Computed values

Within rVV10, Sb4S5 (P21) (at 2 GPa) is found to have a mean atomic volume of 26.6 Å³/atom.

KNa₂P (R3m, rhombohedral) was studied in PET-MAD-S 1.6 (machine-learned potential) (remark: without LO-TO splitting), where its highest-frequency Γ mode without LO–TO splitting equals 241 cm-1.

Within r²SCAN, RbCsCaH₄ (I4mm, tetragonal) is found to have a static dielectric constant κ of 8.4.

Within WC, L12 CrNi₃ (+2% strain along the [001] axis, no transverse cell relaxation) is found to have an average DOS within approximately ±0.2 eV of the Fermi level of 1.217 states/eV per atom, an average vF of 2.011 10⁵ m/s, an electron spin polarization in an energy window around EF of 77.21 % and a largest local spin magnetic moment μ_spin of 2.342 μ_B.

LaTaO₄ (P2/c, monoclinic) was studied in DD-r²SCANH, where its computed electronic band gap equals 6.24 eV.

Li₂Pd₃O₄ (Immm, orthorhombic) was studied in r²SCAN+rVV10 (remark: doubtful), where its me* equals 1.86 m0.

Pd₂Si₃ (P6₃/mmc, hexagonal) was studied in r²SCAN+rVV10, where its average DOS within approximately ±0.2 eV of the Fermi level equals 0.248 states/eV per atom.

K₂BaSnI₆ (R3, rhombohedral) (+1.6% strain along the [112̄0] axis, no transverse cell relaxation) was studied in GGA-PBEsol (remark: without LO-TO splitting), where its highest-frequency Γ mode without LO–TO splitting equals 107 cm-1.